Simulation summary

Ta2NbRh3 (Pmma)
functional: DFT (r2SCAN)
Drude plasma frequency: 5.12 eV
rms band velocity at the Fermi level: 4.53 ×10⁵ m/s
ρ0 × λ: 8.98 ×10⁻¹⁶ Ω m²
minimum plasma frequency: 3.97 eV
largest principal plasma frequency: 5.94 eV
resistivity scaling figure of merit ρλ for the best axis: 6.72 ×10⁻¹⁶ Ω m²

CoNi2Pd (R3m)
functional: DFT (r2SCAN)
formation energy: 0.07 eV per atom